DFT results

| compound | symmetry | case | method | BEEF-vdW ensemble spread of the C* binding energy [eV] |
|---|---|---|---|---|
| As2 Ni6 Sb4 Sr3(1 3 0) surface | Immm, No. 71 | slab: large | the study of adsorption in BEEF-vdW (on RPBE's structures) | 0.33 |
| Hf1 Ni2 Sb1(11-20) surface | P6_3/mmc, No. 194 | slab: large | the study of adsorption in BEEF-vdW (on RPBE's structures) | 0.29 |